A surface S atom (bonded to H and Zn, and to Hf of the adsorbate; accepting an H bond from S, donating an H bond to S; level with the adsorbate-free surface's top heavy atom) beside reacted HfCl4 (turned into Cl4H2HfS (with H2S from the slab, on S and Zn)) on zinc-blende ZnS(110) with one H₂S per top-layer Zn, one third dissociated to SH + H (adsorbed at a surface density of 0.82 × 10¹⁴ per cm²) was studied in HSE06 ΔSCF on r2SCAN+rVV10 geometries (remark: its lab check passed, but had no case like this; the surface is metastable, as it has a lower form; other products may be lower), where its binding energy E_b of the sulfur 2p3/2 level with respect to the vacuum level of the surface without adsorbates (calibrated to one measured line) equals 167.16 eV and its S 2p3/2 chemical shift referenced to the substrate's own S 2p3/2 line equals 0.80 eV.
Within HSE06 ΔSCF, an added S atom (bonded to 1 O at 1.71 Å, 1 In at 2.43 Å, 1 Zn at 2.57 Å and 1 Ga at 2.65 Å; 0.7 Å into the amorphous InGaZnO4 from the interface) at an O vacancy with added S (charge +2; 0.7 Å into the amorphous InGaZnO4 from the interface) in a stack of amorphous Al2O3 on amorphous InGaZnO4 (remark: atoms' shifts narrowly missed their lab check; one small model of the interface; includes a wider rearrangement of the stack; atoms move off their sites) is found to have a S 2p3/2 photoelectron binding energy E_b (from the a-InGaZnO₄ valence-band top, scale anchored to one experimental line) of 161.53 eV.
An S atom (in F4S, which has no bond to the surface; bonded to 4 F) of reacted SF6 (split into F4S (with no bond to the surface) and 2 × F (on Si)) on F-terminated Si(100)-(2×1) (one F per dimer atom) (adsorbed at a surface density of 0.85 × 10¹⁴ per cm²) was studied in r2SCAN ΔSCF on r2SCAN+rVV10 geometries (remark: its lab check passed, but had no case like this; other products may be lower; less sure, as electrons probably drifted into a level that the hole pulls down; a charge-transfer final state, so the main line may lie higher), where its binding energy E_b of the sulfur 2p3/2 level with respect to the vacuum level of the surface without adsorbates (calibrated to one measured line) equals 175.50 eV.
Within HSE06 ΔSCF on r2SCAN+rVV10 geometries, an S atom (in SH; bonded to H, and to 2 Zn of the surface) of reacted H2S (split into SH (on Zn) and H (on O)) on wurtzite (B4) ZnO with a bare (101̄0) surface (adsorbed at a surface density of 0.75 × 10¹⁴ per cm²) (remark: its lab check passed, but had no case like this; other products may be lower) is found to have a binding energy E_b of the sulfur 2p3/2 level with respect to the vacuum level of the surface without adsorbates (calibrated to one measured line) of 167.63 eV.
Within r2SCAN ΔSCF on r2SCAN+rVV10 geometries, an S atom (bonded to O) of intact adsorbed SOCl2 on pristine TiN (100) facet (adsorbed at a surface density of 0.86 × 10¹⁴ per cm²) (remark: its lab check passed, but had no case like this; partly dissociated, with a bond stretched by over 18%; at best metastable, as a reacted form is lower) is found to have a S 2p3/2 BE (vs. E_F, one-point calibration to experiment) of 162.57 eV.
An S atom (bonded to 2 C, and to Ti of the surface) of intact adsorbed thiophene on bare (101) surface of anatase TiO₂ (adsorbed at a surface density of 0.86 × 10¹⁴ per cm²) was studied in PBEsol ΔSCF on r2SCAN+rVV10 geometries (remark: its lab check passed, but had no case like this), where its binding energy E_b of the sulfur 2p3/2 level with respect to the vacuum level of the surface without adsorbates (calibrated to one measured line) equals 169.46 eV.